Simulation summary

With LDA, we obtain for Ba5SSe4 [No. 71] (+0.8% uniaxial strain along [010]) a mean atomic volume of 33.6 Å3/atom.
Calculations on ScCo2B2 [No. 70] with HSE12s yield a theoretical band gap of 0.00 eV.